Simulation summary

intermediate in the gas-phase formation of Rh(CH3)4F2 and Al(CH3)2F from Rh(CH3)3F3 and Al(CH3)3 via ligand exchange, doublet, whose only reacting bonds are the old Rh-F and the new Al-F; ωB97X-D3(BJ); d(Rh–F) for the bond broken by the reaction 2.22 Å; Mayer bond order (MBO) of the Rh–F bond cleaved during the reaction 0.22; d(Al–C) for the bond broken by the reaction 5.16 Å; Mayer bond order (MBO) of the Al–C bond cleaved during the reaction 0.00; rhodium–carbon distance for the bond that the reaction forms 4.33 Å; Rh-C Mayer bond order (bond formed by the reaction) 0.02